DFT results

Ru(EtCp)2 adsorbed on hydroxylated bixbyite In2O3(111), with 3.4 bridging OH per nm², 0.56 intact molecules per nm² / r²SCAN+rVV10 / shortest nonbonded distance from adsorbate Ru to surface H: 2.69 Å / largest change in Ru-C bond length on adsorption: 0.014 Å